We ran r2SCAN+rVV10 on CrVSe3 (P21/m) and found that its volume is 19.9 Å³/atom.
We ran r2SCAN0 on triclinic RuAl15Y16O48 (P-1, triclinic) and found that its volume is 10.1 Å³/atom.